Computed values

According to vdW-DF2, MgPbSn4Se3S3 in P2/m has a volume of 28.7 Å³ per atom.
According to HSE12, InGaS2 in R3m, No. 160 (+1% uniaxial strain along [0001], other dimensions held) has a calculated band gap of 2.37 eV.
According to HSE06 hybrid DFT, TiZn2Si in P4/mmm, No. 123 (-2% biaxial strain in the (001) plane) has a density of states within about 0.2 eV of the Fermi level of 0.224 states/eV per atom, a mean Fermi velocity of 7.957 10⁵ m/s, an energy relative to the unstrained cell of 10.72 meV/atom and a mean in-plane stress, positive in tension of -6.104 GPa.
According to optB88-vdW, Sn3Ge8Si in P3m1, No. 156 has an elastic constant C44 of 26.84 GPa, a Poisson's ratio (Hill average) of 0.236, a Vickers hardness (empirical estimate) of 4.710 GPa, a longitudinal speed of sound in a polycrystal of 4.268 km/s, a transverse speed of sound in a polycrystal of 2.508 km/s and an elastic Debye temperature of 276.1 K.
At the EAM (force field) level, Ni4Au in R-3m, No. 166 (at 4 GPa) (remark: without LO-TO splitting) shows a highest zone-center phonon of 304 cm⁻¹.
According to DFT (PBEsol), LaScO3 in P-6m2 has a lowest optical phonon at the zone centre (negative if imaginary) of 110.1 cm⁻¹, a mean electronic relative permittivity of 4.006, a mean lattice thermal conductivity at 300 K of 10.09 W/(m K), a lattice thermal conductivity across the c axis at 300 K of 9.002 W/(m K), a lattice thermal conductivity along the c axis at 300 K of 12.27 W/(m K) and a mean lattice thermal conductivity at 300 K with a single isotope of each element of 10.10 W/(m K).
At the rVV10 level, ZnCdAl2I8 in P1, No. 1 shows an electron effective mass of 0.50 electron masses.
According to PET-MAD-S 1.6 (machine-learned potential), CsLaTe2 in R-3m, No. 166 has a shear modulus (Hill average) of 14.61 GPa, a Young's modulus (Hill average) of 36.33 GPa, an elastic constant C11 of 43.34 GPa, an elastic constant C12 of 11.87 GPa, an elastic constant C13 of 15.57 GPa and an elastic constant C33 of 39.45 GPa.
At the rVV10 level, MoW3S12 in P4, No. 75 shows an electron effective mass of 0.42 electron masses.
According to HISS+SOC, Cs2PbCl6 in P-3m1 has an elastic constant C33 of 10.18 GPa, an elastic constant C44 of 0.77 GPa, a Poisson's ratio (Hill average) of 0.330, a longitudinal speed of sound in a polycrystal of 1.782 km/s, a transverse speed of sound in a polycrystal of 0.898 km/s and an elastic Debye temperature of 93.48 K.
According to OFR2, HfNbMo in Imma, No. 74 (remark: doubtful: it includes the strain energy of another functional's geometry) has a formation energy of -0.09 eV per atom.
According to DFT (PBEsol), ZnInAlS4 in I-4, No. 82 (-3% biaxial strain in the (100) plane) has a volume of 21.4 Å³ per atom.